{"compound": "low-density a-InGaZnO4 (ρ = 5.24 g/cm³)", "system": "O atom (bonded to 1 In and 2 Zn; 2.97 Å from the defect) at interstitial H (charge -1; as H on metal; nearest metals Zn at 1.6 Å, In at 2.0 Å, Ga at 2.9 Å, Ga at 3.1 Å and In at 3.3 Å)", "method": "LAK on r²SCAN geometries", "remark": "such values missed their lab check; a learned potential made the glass; usually not the lowest form at this charge", "quadrupole coupling C_Q of ¹⁷O [MHz]": 5.36}
{"compound": "amorphous In-Ga-Zn-O (In:Ga:Zn = 5:1:3)", "system": "O atom (bonded to 4 In; 3.70 Å from the defect) at an O vacancy (charge 0; the missing O was bonded to 3 In; nearest metals In at 2.0 Å, Zn at 2.2 Å, In at 2.4 Å, In at 2.5 Å and In at 2.9 Å)", "method": "HSE06 on r²SCAN geometries", "remark": "such values missed their lab check; a learned potential made the glass; the structure isn't a minimum in HSE06; it may ionize in a larger cell", "quadrupole coupling C_Q of ¹⁷O [MHz]": 4.30}
{"compound": "amorphous In-Ga-Zn-O (In:Ga:Zn = 2:2:1)", "system": "O atom (bonded to 1 Ga and 3 Zn at 1.82 to 2.03 Å), pristine structure from quench run 4", "method": "LAK on r²SCAN geometries", "remark": "such values missed their lab check; a learned potential made the glass", "quadrupole coupling C_Q of ¹⁷O [MHz]": -2.91}
{"compound": "amorphous In-Ga-Zn-O (In:Ga:Zn = 2:1:1)", "system": "O atom (bonded to 1 In, 1 Ga and 1 Zn; 2.66 Å from the defect) at interstitial H (charge -1; as H on metal; nearest metals In at 1.8 Å, Ga at 2.6 Å, Zn at 2.7 Å, Zn at 2.7 Å and In at 2.7 Å)", "method": "r2SCAN meta-GGA", "remark": "such values missed their lab check; a learned potential made the glass; usually not the lowest form at this charge; includes a lasting rearrangement of the glass", "quadrupole coupling C_Q of ¹⁷O [MHz]": 5.69, "field-gradient asymmetry η": 0.51}
{"compound": "amorphous-phase Ga2O3", "system": "O atom (bonded to 4 Ga; 3.69 Å from the defect) at interstitial H (charge -1; as H on metal; nearest metals Ga at 1.5 Å, Ga at 2.9 Å, Ga at 2.9 Å, Ga at 3.0 Å and Ga at 3.3 Å)", "method": "HSE06 on r²SCAN geometries", "remark": "such values missed their lab check; a learned potential made the glass; usually not the lowest form at this charge", "quadrupole coupling C_Q of ¹⁷O [MHz]": -4.63}
{"compound": "amorphous indium-zinc oxide (1:5 In:Zn)", "system": "O atom (bonded to 1 In and 3 Zn; 3.50 Å from the defect) at an O vacancy holding two H (charge 0; as two H on metals; the missing O was bonded to 3 In; nearest metals In at 2.0 Å, In at 2.3 Å, In at 2.8 Å, Zn at 3.5 Å and Zn at 3.6 Å)", "method": "HSE06 on r²SCAN geometries", "remark": "such values missed their lab check; a learned potential made the glass", "quadrupole coupling C_Q of ¹⁷O [MHz]": 2.70}
{"compound": "amorphous In-Ga-Zn oxide (In:Ga:Zn = 1:3:2)", "system": "O atom (bonded to 2 Ga and 1 Zn; 2.54 Å from the defect) at an O vacancy (charge 0; the missing O was bonded to 2 In, 1 Ga and 1 Zn; nearest metals In at 1.4 Å, Ga at 1.6 Å, In at 2.5 Å, Zn at 2.6 Å and Ga at 3.7 Å)", "method": "LAK on r²SCAN geometries", "remark": "such values missed their lab check; a learned potential made the glass", "quadrupole coupling C_Q of ¹⁷O [MHz]": 3.88}
{"compound": "amorphous In-Ga-Zn oxide (In:Ga:Zn = 2:1:2)", "system": "O atom (bonded to 2 Ga and 1 Zn; 2.78 Å from the defect) at interstitial H (charge -1; as a hydroxyl; nearest metals Zn at 2.3 Å, Ga at 2.5 Å, Ga at 2.5 Å, Zn at 2.6 Å and Zn at 2.8 Å)", "method": "HSE06 on r²SCAN geometries", "remark": "such values missed their lab check; a learned potential made the glass; metals trap two of the electrons, and in HSE06 such forms are almost never as stable as charge +1", "quadrupole coupling C_Q of ¹⁷O [MHz]": 5.46}
{"compound": "amorphous In-Ga-Zn oxide (In:Ga:Zn = 3:1:2)", "system": "O atom (bonded to 3 In and 1 Zn at 2.00 to 2.20 Å), defect-free, quenched sample 2", "method": "r²SCAN with semicore states", "remark": "such values missed their lab check; a learned potential made the glass", "quadrupole coupling C_Q of ¹⁷O [MHz]": 0.52}
{"compound": "amorphous indium-zinc oxide (5:1 In:Zn)", "system": "O atom (bonded to 3 In at 2.08 to 2.17 Å), pristine structure from quench run 1", "method": "HSE06 on r²SCAN geometries", "remark": "such values missed their lab check; a learned potential made the glass", "quadrupole coupling C_Q of ¹⁷O [MHz]": 3.76}